{"formula": "C3 Mn1 V1 Y2 (10-1) surface", "sg": "C2/m, No. 12", "xc": "r²SCAN", "vacuum work function [eV]": 3.03}
{"formula": "Co2 Ga2 Ni1 Zn1 (11-20) surface", "sg": "P-3m1, No. 164", "xc": "r²SCAN", "vacuum work function [eV]": 4.79}
{"formula": "Ba1 Bi3 Pd5 (021) surface", "sg": "Cmcm, No. 63", "xc": "r²SCAN", "vacuum work function [eV]": 3.53}
{"formula": "N3 Ti1 V2 (01-12) surface", "sg": "P-3m1, No. 164", "xc": "r²SCAN", "vacuum work function [eV]": 3.16}
{"formula": "Au2 Pd1 V2 (31-1) surface", "sg": "C2/m, No. 12", "xc": "r²SCAN", "vacuum work function [eV]": 4.58}
{"formula": "C15 CaNi2", "sg": "Fd-3m", "case": "(100) surface", "xc": "r²SCAN", "vacuum work function [eV]": 3.12}
{"formula": "iridium trioxide (100) surface", "sg": "Fd-3m, No. 227", "xc": "r²SCAN", "vacuum work function [eV]": 6.77}
{"formula": "Cu1 Ni2 Pd2 (105) surface", "sg": "I4/mmm, No. 139", "xc": "r²SCAN", "vacuum work function [eV]": 4.81}
{"formula": "Ru2MnAl", "sg": "Fm-3m", "case": "(110) surface", "xc": "r²SCAN", "vacuum work function [eV]": 4.60}
{"formula": "Mn1 Ru3 (211) surface", "sg": "Pm-3m, No. 221", "xc": "r²SCAN", "vacuum work function [eV]": 4.40}
{"formula": "Co1 Mg1 Ni1 (112) surface", "sg": "Imma, No. 74", "xc": "r²SCAN", "vacuum work function [eV]": 3.86}
{"formula": "Ni1 P1 Ti1 (210) surface", "sg": "Pnma, No. 62", "case": "no spin", "xc": "r²SCAN", "vacuum work function [eV]": 4.30}
{"formula": "Mn3 Nb2 V1 (10-17) surface", "sg": "R-3m, No. 166", "xc": "r²SCAN", "vacuum work function [eV]": 3.77}
{"formula": "vanadium dioxide(B)", "case": "(100) face", "xc": "r²SCAN", "vacuum work function [eV]": 5.22, "expt.": "VO2 (P21/c): work function 4.81 eV"}
{"formula": "Ge1 V8 W1 (0001) surface", "sg": "R-3m, No. 166", "xc": "r²SCAN", "vacuum work function [eV]": 4.52}
{"formula": "Ge1 Nb6 V1 (111) surface", "sg": "Pm-3, No. 200", "xc": "r²SCAN", "vacuum work function [eV]": 3.56}
{"formula": "Fe3 Lu1 Sc1 V1 (11-20) surface", "sg": "R3m, No. 160", "xc": "r²SCAN", "vacuum work function [eV]": 3.92}
{"formula": "Co1 Ir1 (111) surface", "sg": "I41/amd, No. 141", "xc": "r²SCAN", "vacuum work function [eV]": 4.95}
{"formula": "N4 O1 Ti4 (100) surface", "sg": "I4/m, No. 87", "xc": "r²SCAN", "vacuum work function [eV]": 3.85}
{"formula": "lithium superoxide (01-15) surface", "sg": "R-3m, No. 166", "xc": "r²SCAN", "vacuum work function [eV]": 5.37}
{"formula": "HfNbMn3Ge", "sg": "P63mc", "case": "(11-20) surface", "xc": "r²SCAN", "vacuum work function [eV]": 4.00}
{"formula": "Ni1 Pt1 (100) surface", "sg": "Pmma, No. 51", "xc": "r²SCAN", "vacuum work function [eV]": 5.01}
{"formula": "orthorhombic cobalt diselenide (120) surface", "xc": "r²SCAN", "vacuum work function [eV]": 5.30}
{"formula": "Co2 Pd1 Se12 Ta4 (20-1) surface", "sg": "C2/m, No. 12", "case": "no spin", "xc": "r2SCAN+rVV10", "vacuum work function [eV]": 5.29}
{"formula": "Co1 La1 Si2 (061) surface", "sg": "Cmcm, No. 63", "xc": "r²SCAN", "vacuum work function [eV]": 3.54}
{"formula": "Co1 Ni4 Pt1 (111) surface", "sg": "Cmmm, No. 65", "xc": "r²SCAN", "vacuum work function [eV]": 4.50}
{"formula": "Co1 Mn3 Sc2 (010) surface", "sg": "Cmcm, No. 63", "xc": "r²SCAN", "vacuum work function [eV]": 3.52}
{"formula": "Mn2Co2Si", "sg": "R-3m", "case": "(01-18) surface", "xc": "r²SCAN", "vacuum work function [eV]": 4.34}
{"formula": "TiMoAl6", "sg": "P4/mmm", "case": "(111) surface", "xc": "r²SCAN", "vacuum work function [eV]": 4.26}
{"formula": "Lu1 Ru4 Sn2 V1 (113) surface", "sg": "P4/mmm, No. 123", "xc": "r²SCAN", "vacuum work function [eV]": 3.93}
{"formula": "BaB6", "sg": "Pm-3m", "case": "(111) surface", "xc": "r²SCAN", "vacuum work function [eV]": 3.83, "expt.": "BaB6 (Pm-3m): work function 3.45 eV (thermionic emission)"}
{"formula": "Al1 Fe2 Ti1 (110) surface", "sg": "Fm-3m, No. 225", "xc": "r²SCAN", "vacuum work function [eV]": 4.49}